Simulation summary

- 1T-PtSe2 [P-3m1], atomically thin sheet, 2-layer: DFT-LDA electron affinity χ 4.88 eV
- SnSi2C3(100) slab [Imm2], 8.1 Å thick film: DFT-LDA electron affinity χ 5.07 eV
- Pb3SnO4 [I4mm], atomically thin sheet, 1 monolayer: PBE0@PBE (remark: doubtful) electron affinity χ 1.38 eV
- Li4CdP2 [R-3m], (11-20) surface, 8.7 Å film: HSE06@PBE electron affinity χ 3.09 eV
- NbVO4(100) slab [I-4m2], 3.9 Å thick film: DFT (PBE) electron affinity χ 4.67 eV
- AlAsN2O(010) slab [Cc], 11.6 Å thick film: r2SCAN+D3(BJ)-ATM electron affinity χ 3.98 eV
- GeCrTe3 [R-3], sheet, 1 layer: DFT (PBEsol) electron affinity χ 4.66 eV
- ordered Hf0.5Ti0.5S2 [P2/m], atomically thin sheet, 1 monolayer: DFT-LDA electron affinity χ 5.89 eV
- wurtzite SiC(10-10) slab, slab thickness 10.7 Å, H-passivated: HSE06@PBE electron affinity χ 1.78 eV
- ordered In0.5Ga0.5Se0.5Te0.5 [R3m], atomically thin sheet, 2-layer: optB88-vdW (remark: doubtful) electron affinity χ 4.82 eV
- RbAuS, (100) film, about 10 Å thick, with Tl for the outermost Au: hybrid DFT (HSE06) electron affinity χ 4.27 eV
- InAs, (110)-oriented film, t ≈ 9 Å, outermost As atoms replaced with Sb: revTPSS electron affinity χ 3.79 eV
- Mg3P2(111) slab [Pn-3m], 10.4 Å thick film: revPBE+D3 electron affinity χ 2.46 eV
- GeBi2Te4 [R-3m], atomically thin sheet, 2-layer: hybrid DFT (HSE06) electron affinity χ 4.18 eV
- HfSiO4(110) slab [I41/amd], 4.7 Å thick film: DFT-LDA electron affinity χ 4.42 eV
- InS [C2/m], sheet, 5 layers: r2SCAN+D4 electron affinity χ 3.92 eV